Task: estimate the r2SCAN with HSE06 band edges result for the Rh2Ge/Si(001) interface.
Answer: electron barrier 0.630 eV and hole barrier 0.489 eV

Task: estimate the r2SCAN+rVV10 with HSE06 band edges result for columbite MgNb2O6(010) covered by CsCl-type NdZn(110) (remark: this method failed a lab check: a barrier's change between two metals on one substrate; 4f levels left out).
Answer: electron barrier 0.488 eV and hole barrier 4.69 eV

Q: What does r2SCAN+rVV10 with HSE06 band edges give for the interface between Pd(111) and LiGaO2(010)?
A: The electron barrier is 2.21 eV.

Task: estimate the r2SCAN+rVV10 with HSE06 band edges result for the ML PtSe2/HfTe2 interface (remark: this method failed a lab check: a barrier's change between two contacts, against spectra).
Answer: electron barrier 0.794 eV and hole barrier 0.947 eV

Task: estimate the r2SCAN+rVV10 with HSE06 band edges result for cubic BeSe(100) covered by orthorhombic NiGe(001) (remark: this method failed a lab check: a barrier's change between two metals on one substrate).
Answer: electron barrier 1.71 eV and hole barrier 1.63 eV

Q: What does r2SCAN+rVV10 with HSE06 band edges give for γ-Sr2GeSe4(010) covered by fcc Ag(111) (remark: this method failed a lab check: a barrier's change between two metals on one substrate)?
A: The electron barrier is 1.01 eV and the hole barrier is 1.62 eV.

Task: estimate the r2SCAN+rVV10 with HSE06 band edges result for rhombohedral RbSmS2(10-14) covered by marcasite-type CuSe2(010) (remark: this method failed a lab check: a barrier's change between two metals on one substrate; 4f levels left out).
Answer: electron barrier 2.23 eV and hole barrier 0.856 eV

Task: estimate the r2SCAN+rVV10 with HSE06 band edges result for F-43m NiMnSb(111) on P63/mmc Sc2O2S(0001) (remark: this method failed a lab check: a barrier's change between two metals on one substrate).
Answer: electron barrier 1.06 eV and hole barrier 2.18 eV

Q: What does r2SCAN+rVV10 with HSE06 band edges give for rhombohedral NaInSe2(10-14) covered by hexagonal Hf2S(0001) (remark: this method failed a lab check: a barrier's change between two metals on one substrate)?
A: The electron barrier is -0.264 eV and the hole barrier is 2.05 eV.

Q: What does r2SCAN+rVV10 with HSE06 band edges give for Fm-3m Al(100) on Immm CsS(011) (remark: this method failed a lab check: a barrier's change between two metals on one substrate)?
A: The electron barrier is 2.24 eV and the hole barrier is 0.463 eV.

Task: estimate the r2SCAN with HSE06 band edges result for the Ti2AlC/Si(110) interface (remark: this method failed a lab check: a barrier's change between two nitrides or other such compounds on Si or Ge).
Answer: electron barrier 0.348 eV and hole barrier 0.771 eV

Task: estimate the r2SCAN+rVV10 with HSE06 band edges result for cubic RuSi(110) covered by orthorhombic BaPd(010) (remark: this method failed a lab check: a barrier's change between two metals on one substrate).
Answer: electron barrier 0.448 eV and hole barrier 0.249 eV

Q: What does r2SCAN with HSE06 band edges give for Pt3Si on Ge(110)?
A: The electron barrier is 0.624 eV and the hole barrier is 0.0287 eV.

Q: What does r2SCAN+rVV10 with HSE06 band edges give for tetragonal SnO2(110) covered by L12 NbIr3(110) (remark: this method failed a lab check: a barrier's change between two metals on one substrate)?
A: The electron barrier is -0.0411 eV and the hole barrier is 2.89 eV.

Q: What does r2SCAN+rVV10 with HSE06 band edges give for cubic AlP(110) covered by CrB-type TaB(010) (remark: this method failed a lab check: a barrier's change between two metals on one substrate)?
A: The electron barrier is 0.979 eV and the hole barrier is 1.29 eV.

Q: What does r2SCAN+rVV10 with HSE06 band edges give for monolayer α-In2Se3 (octahedral In down) on Nb(110) (remark: the sheet didn't stay whole; this method failed a lab check: a barrier's change between two contacts, against spectra)?
A: The electron barrier is 0.534 eV and the hole barrier is 1.00 eV.

Q: What does r2SCAN+rVV10 with HSE06 band edges give for hexagonal Si3N4(10-10) covered by fcc Cu(111), coincidence cell 2 (remark: this method failed a lab check: a barrier's change between two metals on one substrate)?
A: The electron barrier is 3.99 eV and the hole barrier is 1.80 eV.

Q: What does r2SCAN+rVV10 with HSE06 band edges give for orthorhombic InS(010) covered by fcc Ag(110) (remark: this method failed a lab check: a barrier's change between two metals on one substrate)?
A: The electron barrier is 0.906 eV and the hole barrier is 0.982 eV.

Q: What does r2SCAN+rVV10 with HSE06 band edges give for cubic ScPtSb(110) covered by cubic ZrB12(110) (remark: this method failed a lab check: a barrier's change between two metals on one substrate)?
A: The electron barrier is 0.903 eV and the hole barrier is -0.126 eV.

Task: estimate the r2SCAN+rVV10 with HSE06 band edges result for the interface between Pt(111) and Zr-terminated SrZrO3(101).
Answer: electron barrier 2.82 eV

Q: What does r2SCAN with HSE06 band edges give for the Ag/InGaAs2(110) interface (remark: this method failed a lab check: a barrier's change between two contacts on one III–V crystal; this method failed a lab check: a barrier's change between two nitrides or other such compounds on Si or Ge)?
A: The electron barrier is 0.156 eV and the hole barrier is 0.363 eV.

Task: estimate the r2SCAN+rVV10 with HSE06 band edges result for tetragonal GeO2(100) covered by cubic RuAl(100), coincidence cell 2 (remark: this method failed a lab check: a barrier's change between two metals on one substrate).
Answer: electron barrier 0.204 eV and hole barrier 3.55 eV

Q: What does r2SCAN+rVV10 with HSE06 band edges give for SiC(110) (F-43m) covered by cubic Ir(110) (remark: this method failed a lab check: a barrier's change between two metals on one substrate)?
A: The electron barrier is 0.875 eV and the hole barrier is 1.35 eV.
Experiment gives Ir on SiC (4H) a Schottky barrier for electrons of 1.46 eV (298 K, as-deposited contact, zero-bias apparent barrier, I-V).

Q: What does r2SCAN+rVV10 with HSE06 band edges give for tetragonal BAsO4(100) covered by hexagonal TaSi2(10-10) (remark: this method failed a lab check: a barrier's change between two metals on one substrate)?
A: The electron barrier is 2.32 eV and the hole barrier is 4.42 eV.